Computed values

| Compound | System | Method | Remark | Energy change on desorption of the etch product [eV] |
|---|---|---|---|---|
| amorphous AlF3 | reaction AlI2* + F* → Al vacancy + AlFI2(g) at a top Al atom (originally bonded to 5 F), 1.39 nm² cell | rev-vdW-DF2//r2SCAN+rVV10 | not checked against measurements; one site of one small amorphous model | 3.24 |
| HfF4(100) | reaction HfI* + 3 F* → Hf vacancy + HfF3I(g) at a top Hf atom (originally bonded to 6 F), 1.52 nm² cell | r2SCAN+rVV10 | not checked against measurements | 3.57 |
| fluorinated wurtzite ZnO(10-10), with 11.9 F per nm² | reaction Zn(OiPr)* + F* → Zn vacancy + ZnF(OiPr)(g) at a top Zn atom (originally bonded to 4 F and 1 O), 1.34 nm² cell | HSE06-D3(BJ)//r2SCAN+rVV10 | not checked against measurements; the surface is metastable, as it has a lower form | 3.17 |
| pristine (0001) facet of h-La2O3 | reaction La(hfac)3* + 3 H* (on O) → La vacancy holding 3 H + La(hfac)3(g) at a top La atom (originally bonded to 6 O), periodic surface cell, 1.20 nm² in area | HSE06-D3(BJ)//r2SCAN+rVV10 | not checked against measurements; a state may be metastable; crowded by its periodic images | 5.09 |
| fluorinated β-Ga2O3(010), with 11.6 F per nm² | reaction Ga(acac)3* → Ga vacancy + Ga(acac)3(g) at a top Ga atom (originally bonded to 3 F and 2 O), 1.37 nm² cell | RPBE//r2SCAN+rVV10 | not checked against measurements; a state may be metastable; crowded by its periodic images; the surface is metastable, as it has a lower form | -0.97 |
| SnF4 (001) | reaction Sn(NMe2)2* + 2 F* → Sn vacancy + SnF2(NMe2)2(g) at a top Sn atom (originally bonded to 6 F), periodic surface cell, 1.65 nm² in area | rev-vdW-DF2//r2SCAN+rVV10 | not checked against measurements; a state may be metastable | 3.75 |
| InF3 (01-12) | reaction In(NMe2)* + 2 F* → In vacancy + InF2(NMe2)(g) at a top In atom (originally bonded to 6 F), periodic surface cell, 1.17 nm² in area | RPBE//r2SCAN+rVV10 | not checked against measurements | 2.97 |
| α-PdCl2(110) | reaction Pd(NH3)2* + 2 Cl* → Pd vacancy + PdCl2(NH3)2(g) at a top Pd atom (originally bonded to 4 Cl), 1.55 nm² cell | rev-vdW-DF2//r2SCAN+rVV10 | not checked against measurements | 2.84 |
| F-terminated α-Al2O3(0001) (10.2 F/nm²) | reaction Al(HCOO)2* + F* → Al vacancy + AlF(HCOO)2(g) at a top Al atom (originally bonded to 3 F and 3 O), on a reconstructed surface, cell area 1.37 nm² | rev-vdW-DF2//r2SCAN+rVV10 | not checked against measurements; the starting site has a lower form; the surface has many rebuilt forms, and lower ones may exist | 5.23 |
| FeCl2 (10-14) | reaction Fe(CO)* + 2 Cl* → Fe vacancy + FeCl2(CO)(g) at a top Fe atom (originally bonded to 5 Cl), periodic surface cell, 1.50 nm² in area | HSE06-D3(BJ)//r2SCAN+rVV10 | not checked against measurements; another spin state is close in energy; includes a rearrangement of the surface; the vacancy's form may be peculiar to r2SCAN+rVV10 | 3.37 |
| NiCl2 (10-14) | reaction Ni(TMEDA)* + 2 Cl* → Ni vacancy + NiCl2(TMEDA)(g) (TMEDA = tetramethylethylenediamine) at a top Ni atom (originally bonded to 5 Cl), periodic surface cell, 1.44 nm² in area | ωB97M-V//r2SCAN+rVV10 | not checked against measurements | 2.98 |
| β-phase ZrF4(-111) | reaction Zr(CH3)* + 3 F* → Zr vacancy + ZrF3(CH3)(g) at a top Zr atom (originally bonded to 6 F), periodic surface cell, 1.80 nm² in area | rev-vdW-DF2//r2SCAN+rVV10 | not checked against measurements | 1.89 |
| a-HfO2 with 6.7 F/nm² | reaction Hf(CH3)3* + F* → Hf vacancy + HfF(CH3)3(g) at a top Hf atom (originally bonded to 5 F and 1 O), periodic surface cell, 1.19 nm² in area | RPBE//r2SCAN+rVV10 | not checked against measurements; one patch of a glass that a learned potential made; the surface is metastable, as it has a lower form | 0.49 |
| fluorinated m-HfO2(-111) with 18.3 F/nm² | reaction Hf(HCOO)3* + F* → Hf vacancy + HfF(HCOO)3(g) at a top Hf atom (originally bonded to already come out onto the surface, 6.3 Å from its site, and has 6 F), on a reconstructed surface, cell area 1.31 nm² | HSE06-D3(BJ)//r2SCAN+rVV10 | not checked against measurements; the surface has many rebuilt forms, and lower ones may exist; the surface is metastable, as it has a lower form | 3.81 |
| β-phase ZrF4(100) | reaction Zr(HCOO)3* + F* → Zr vacancy + ZrF(HCOO)3(g) at a top Zr atom (originally bonded to 6 F), periodic surface cell, 1.54 nm² in area | HSE06-D3(BJ)//r2SCAN+rVV10 | not checked against measurements | 4.55 |
| fluorinated bixbyite In2O3(111) with 3.4 F/nm² | reaction In(CH3)* + 2 F* → In vacancy + InF2(CH3)(g) at a top In atom (originally bonded to 3 O and 3 F), periodic surface cell, 1.78 nm² in area | rev-vdW-DF2//r2SCAN+rVV10 | not checked against measurements; a state may be metastable | 3.98 |
| amorphous AlOF | reaction AlH2* + F* → Al vacancy + AlH2F(g) at a top Al atom (originally bonded to 4 F and 2 O), in a rebuilt form of the surface, 1.39 nm² cell | r2SCAN+rVV10 | not checked against measurements; a state may be metastable; one site of one small amorphous model | 4.79 |
| GaF3(01-12) slab with one more GaF3 unit | reaction Ga(hfac)3* → Ga(hfac)3(g) at the added Ga atom (originally bonded to 6 F), periodic surface cell, 2.01 nm² in area | HSE06-D3(BJ)//r2SCAN+rVV10 | not checked against measurements; a state may be metastable | 1.65 |
| MgCl2 (10-14) | reaction Mg(PMe3)* + 2 Cl* → Mg vacancy + MgCl2(PMe3)(g) at a top Mg atom (originally bonded to 5 Cl), periodic surface cell, 1.56 nm² in area | ωB97M-V//r2SCAN+rVV10 | not checked against measurements | 3.41 |
| adsorbate-free rutile-type TiO2(110) | reaction Ti(hfac)4* + 4 H* (on O) → Ti vacancy holding 4 H + Ti(hfac)4(g) at a top Ti atom (originally bonded to 5 O), periodic surface cell, 1.15 nm² in area | r2SCAN+rVV10 | not checked against measurements; crowded by its periodic images; sensitive to the slab's thickness | 2.49 |
| YF3 (010) | reaction YCl2* + F* → Y vacancy + YFCl2(g) at a top Y atom (originally bonded to 8 F), periodic surface cell, 1.66 nm² in area | RPBE//r2SCAN+rVV10 | not checked against measurements | 3.02 |
| (100) ScF3 at the fivefold site | reaction Sc(OCH3)* + 2 F* → Sc vacancy + ScF2(OCH3)(g) at a top Sc atom (originally bonded to 5 F), periodic surface cell, 1.62 nm² in area | rev-vdW-DF2//r2SCAN+rVV10 | not checked against measurements; the vacancy's form may be peculiar to r2SCAN+rVV10 | 5.17 |
| fluorinated rutile SnO2(110) (9.3 F/nm²) | reaction SnCl4* → Sn vacancy + SnCl4(g) at a top Sn atom (originally bonded to 5 O and 1 F), periodic surface cell, 1.29 nm² in area | rev-vdW-DF2//r2SCAN+rVV10 | not checked against measurements; a state may be metastable; sensitive to the slab's thickness; the last uptake includes an O atom's return to its site | 1.11 |
| MgF2 (110) | reaction MgBr2* → Mg vacancy + MgBr2(g) at a top Mg atom (originally bonded to 5 F), periodic surface cell, 1.58 nm² in area | HSE06-D3(BJ)//r2SCAN+rVV10 | not checked against measurements; a state may be metastable | 4.29 |